Simulation summary

Task: estimate the HSE06 result for interstitial-type C defect near the boundary of non-crystalline HfO2 on non-crystalline InGaZn4O7 (4.3 Å into the amorphous HfO2 from interface 1, bonded to 3 O at charge +4, bonded to 1 Hf + 2 O at charge +2) (remark: one site in one model; one charge is only metastable; includes a wider rearrangement of the stack; not converged with the cell's size; this method missed its lab check).
Answer: trap energy ET − EV for the +4/+3 transition, with respect to the a-InGaZn4O7 valence band 4.12 eV, depth of the (+4/+3) defect level below the conduction band edge of amorphous InGaZn4O7 -1.65 eV, trap energy ET − EV for the +4/+3 transition, with respect to the a-HfO2 valence band 3.95 eV, depth of the (+4/+3) defect level below the conduction band edge of amorphous HfO2 1.61 eV, trap energy ET − EV for the +4/+2 transition, with respect to the a-InGaZn4O7 valence band 3.26 eV and depth of the (+4/+2) defect level below the conduction band edge of amorphous InGaZn4O7 -0.78 eV